## WPt3 [I4/mmm]
rMS-RPBEl results
volume: 15.0 Å³ per atom

## Na2TeI6 [P-31m], lattice fixed to that of Ag2TeI6
HSE06+D3 results
calculated energy gap: 2.52 eV

## Na2AcYTe3S [Pm]
r2SCAN results
hole effective mass (harmonic mean over directions): 0.506 m₀
maximum phonon frequency at Γ (simulation cell): 219.3 cm-1
Na2AcYS4–Na2AcYTe4 mixing energy (P2/m endmembers as reference): 35.95 meV per atom

## Fe2Co2Ni3Pt [Fmmm]
PBEsol results
formation energy from the elements: -0.08 eV per atom

## ZrSe [P63/mmc]
rev-vdW-DF2 results
density of states N(E) averaged over approximately EF ± 0.4 eV: 0.397 states/eV per atom
ΔE (vs. P-6m2 phase): 68.41 meV per atom

## Al2PSb [R3m], at 4 GPa
HSE06 results
calculated min. direct gap: 1.292 eV

## Fe6Ga2C [P4/mmm]
r2SCAN results
lowest optical-branch frequency at the BZ center (negative for an imaginary mode): 123.1 cm-1

## Be2Zn3CdSe2S2Te2 [P1]
HSE06 results
calculated energy gap: 2.31 eV

## Sr2ZnO2ClBr [I4mm]
r2SCAN+D3(BJ)-ATM results
formation energy from the elements: -2.55 eV per atom

## ordered Cd0.25Zn0.75S0.75Te0.25 [P3m1], +0.75% axial strain in the [1-100] direction
PBEsol results
energy relative to the unstrained structure: 0.277 meV per atom
uniaxial stress (+ tensile, − compressive): 0.522 GPa

## Sc2Ru3Ni [R-3m]
PBEsol results
bulk modulus B0: 197 GPa

## ordered Cd0.8Hg0.2S [I-4]
PET-OMAD-S (machine-learned potential) results
arithmetic mean of the Voigt and Reuss shear moduli: 16.45 GPa
Hill Young's modulus EH: 45.22 GPa
elastic constant C11: 77.43 GPa
elastic constant C12: 48.19 GPa
elastic constant C13: 53.83 GPa
elastic constant C33: 71.72 GPa

## TiGa2Al [I4/mmm]
LDA results
volume: 14.7 Å³ per atom

## TaCuSe2 [P6_3mc]
HSE06 results
remark: doubtful
calculated min. direct gap: 1.499 eV

## Rb3SeO4H [P-43m]
r2SCAN+D4 results
remark: without LO-TO splitting
highest-frequency Γ mode without LO–TO splitting: 852 cm-1

## Pt2InF8 [C2/m], biaxial ε∥ = +3%, (010) plane
r2SCAN+SOC results
volume: 16.1 Å³ per atom